First-principles data

r2SCAN+U predicts that Cu2InF6 (P-1) has a magnetic moment of 0.11 Bohr magnetons per atom.
r²SCAN gives ZrCu₄Al (P6/mmm, no. 191) an average net Bader charge per Zr atom of 1.59 e, an average net Bader charge per Cu atom of -0.65 e and an average net Bader charge per Al atom of 1.01 e.
r2SCAN+rVV10 predicts that C13H10N4S (C2/c) has a bulk modulus of 12 GPa.
r²SCAN predicts that YAlSn (Cmcm) has an atomic volume of 23.6 Å3/atom.